Sr2Cu2IrO5 [#12] by DFT-r2SCAN (remark: the magnetic order is undecided) => largest atomic magnetic moment 1.03 μB, saturation magnetization 0.00 T, Fermi-level spin polarization magnitude 0.00 %, E(lowest non-FM order) − E(FM) -1 meV per magnetic atom
NiFeHfO5 [#36] by r2SCAN+U => largest atomic magnetic moment 3.85 μB, saturation magnetization 0.00 T, E(lowest non-FM order) − E(FM) -31 meV per magnetic atom